Calculated properties

Compound, Symmetry, Method, ΔEf [eV atom⁻¹]
antiperovskite Sr3SnO, Pm-3m, r2SCAN, -1.70
KLiCdS₂, #156, PET-MAD-S 1.6 (machine-learned potential), -1.27